Ti$_8$Hg (I4/mmm, #139) by r2SCAN → frequency of the lowest Γ-point optical mode (negative values denote imaginary frequencies) 105.3 1/cm